Sr<sub>4</sub>Mg<sub>5</sub>La (P4/mmm) was studied in DFT-r2SCAN, where its a equals 4.123 Å, its c equals 21.01 Å, its calculated density equals 2.840 g cm⁻³, its mean nearest-neighbour (NN) spacing equals 3.571 Å and its minimum interatomic distance equals 3.458 Å. Within DFT-r2SCAN, a Si<sub>Ti</sub> center in Ti<sub>2</sub>AlC MAX phase (substitution level 1/16) is found to have an a of 3.043 Å, a c of 13.65 Å, a mean distance between the dopant and its 3 nearest neighbours of 1.982 Å and a per-atom volume change ΔV/V<sub>0</sub> of -1.238 %.